Computed values

Al₃Pd₂Ba (P6/mmm) by BLYP (remark: doubtful: it relaxed to a cell whose proportions differ from the given one's by over 8%) -> near-Fermi-level density of states (DOS, window half-width ≈ 0.2 eV) 0.658 states/eV per atom
YTeBr (P4/nmm) by vdW-DF-C09 -> atomic volume 27 Å3/atom
AlCo₃W₂ (Cmmm), (001) biaxial strain, ε = -3.6% by DFT-PBEsol -> near-Fermi-level density of states (DOS, window half-width ≈ 0.2 eV) 0.954 states/eV per atom, total energy per atom referenced to zero strain 42.52 meV/atom, ⟨σ∥⟩ (tension positive) -13.60 GPa
Pt2NiZn (Cmmm) by DFT-PBEsol -> lowest zone-center optical phonon frequency (negative if imaginary) 41.92 1/cm, electron-phonon coupling constant λ 0.262, average distance an electron travels between collisions at 300 K 8.020 nm